First-principles data

compound  case  method  remark  result
bare Cu(111)  reaction SiMe3(NHSiMe3) → C6H18NSi2* + H* (by C-H scission; SiMe3(NHSiMe3) = hexamethyldisilazane), 0.88 nm² cell  r2SCAN+rVV10  crowded by its periodic images  dTS(C–H) of the bond cleaved in the reaction 1.76 Å; lower bound on the imaginary frequency of the transition state 912 1/cm; zero-point correction to the TS energy referenced to the separated reactants -0.21 eV
clean (0001) facet of Ru  reaction Ru(dmbd)(CO)3 → C9H9O3Ru* + H* (by C-H scission; Ru(dmbd)(CO)3 = tricarbonyl(2,3-dimethylbutadiene)ruthenium), 1.01 nm² supercell  r2SCAN+rVV10  -  dTS(C–H) of the bond cleaved in the reaction 1.55 Å; lower bound on the imaginary frequency of the transition state 849 1/cm
clean (110) facet of W  reaction MoO2(acac)2 → C10H13MoO6* + H* (by C-H scission; MoO2(acac)2 = bis(acetylacetonato)dioxomolybdenum), 1.48 nm² supercell  r2SCAN+rVV10  other bonds change too  dTS(C–H) of the bond cleaved in the reaction 1.45 Å; lower bound on the imaginary frequency of the transition state 1073 1/cm; zero-point correction to the TS energy referenced to the separated reactants -0.22 eV
clean (110) facet of Mo  reaction SiMe2(nBu)(NMe2) → C8H20NSi* + H* (by C-H scission; SiMe2(nBu)(NMe2) = butyl(dimethylamino)dimethylsilane), 1.12 nm² supercell  r2SCAN+rVV10  crowded by its periodic images  dTS(C–H) of the bond cleaved in the reaction 1.49 Å; lower bound on the imaginary frequency of the transition state 1073 1/cm; zero-point correction to the TS energy referenced to the separated reactants -0.19 eV